Crystal & Symmetry & System & Functional & Remark & Result \\
\hline
monoclinic HfO2 & P21/c & C on O's site next to La on Hf's site, on the O site with 3 Hf neighbours at a mean 2.08 Å, net spin 1 μB at charge +2 and 2 μB at charge +1, in a metastable form at charge +2 & DFT (r2SCAN) & it has rearranged away from the named sites; one charge is never the lowest (negative U); the host also self-traps holes; such energies were too low in their lab check & vertical emission energy if radiative (hole capture at charge +1) 0.36 eV; vertical photoionization energy (hole release from charge +2) 3.00 eV \\
HfZrO4 & Pc & W on Hf's site next to interstitial H, net spin 1 μB at charge +2 and 2 μB at charge +1, in a metastable form at charge +2 & HISS & the pair isn't bound at some charges; such values missed their lab check & vertical emission energy if radiative (electron capture at charge +2) 2.06 eV; vertical photoionization energy (electron release from charge +1) 3.99 eV \\
AlN & - & Al$_{N}$ center, M$_{tot}$ = 3 μ_B at q = +1, M$_{tot}$ = 2 μ_B at q = 0 & DD-r2SCAN & such values missed their lab check & vertical emission energy if radiative (electron capture at charge +1) 1.80 eV; vertical photoionization energy (electron release from charge 0) 3.43 eV; vertical emission energy if radiative (hole capture at charge 0) 3.22 eV; vertical photoionization energy (hole release from charge +1) 4.85 eV \\
quartz (SiO$_{2}$) & No. 154 & Ge$_{Si}$-Na$_{i}$ associate, net spin moment: 1 μB for charge 0, 0 μB for charge -1, metastable defect configuration for charge -1 & DFT (r2SCAN) & one charge is never the lowest (negative U); such energies were too low in their lab check & vertical emission energy if radiative (electron capture at charge 0) 0.35 eV; vertical photoionization energy (electron release from charge -1) 3.76 eV; vertical emission energy if radiative (hole capture at charge -1) 2.85 eV; vertical photoionization energy (hole release from charge 0) 6.26 eV \\